Computed values

At the r²SCAN+rVV10 level, Sc3GaO6 [R-3] (face: (1 1 3)) shows an E_surf of the energetically most favourable (113) termination of 1.62 J m⁻² and a (113) work function for the energetically most favorable termination of 6.54 eV.